Calculated properties

1. HfPo (0 0 1) (space group Fm-3m), t_film = 5.9 Å: PBEsol workfunction 3.52 eV